Simulation summary

Formula	System	Functional	Remark	Binding energy of the Cu 2p3/2 photoemission line (zero at the Fermi level, calibrated using one measured line) [eV]	Cu 2p3/2 core-level shift with respect to the substrate line [eV]
bare Cu(111)	surface Cu atom (bonded to 9 Cu, and to N of the adsorbate; 0.3 Å above the adsorbate-free surface's top heavy atom; one of 2 alike) beside intact adsorbed Ti(NMe2)4, coverage 0.67 per nm²	RPBE ΔSCF on r²SCAN+rVV10 geometries	its lab check passed, but had no case like this	932.59	-0.22